DFT results

| crystal | symmetry | case | theory | remark | electron affinity [eV] |
|---|---|---|---|---|---|
| alpha-PbF2 | Pnma | (010) surface, 7.7 Å film | revTPSS | - | 1.96 |
| (11-20) NaS$_2$Yb surface | #166 | 7.7 Å slab | r²SCAN | 4f levels left out | 2.31 |